First-principles data

compound; space group; theory; spectral reflectance R(λ) at 450 nm [%]; spectral reflectance R(λ) at 550 nm [%]; spectral reflectance R(λ) at 633 nm [%]; spectral reflectance R(λ) at 650 nm [%]
ZnNi₄Ca₂P₃; No. 115; r²SCAN; 42; 55; 54; 55
Pt₆ZrSc; No. 123; r²SCAN; 62; 55; 60; 59
Ba2RuIrGe2; P-4m2; r2SCAN+rVV10; 40; 36; 37; 39
Ta5Nb; Cmmm; r²SCAN; 44; 37; 52; 58
AuPd₉Ca₃B₂; No. 164; r²SCAN; 56; 58; 59; 59
Pd₄BaAs₂; No. 65; r²SCAN; 43; 45; 44; 44
ZnSc₃N; No. 74; r²SCAN; 45; 47; 44; 44
Cu₈CaP₄; No. 87; r²SCAN; 45; 44; 41; 40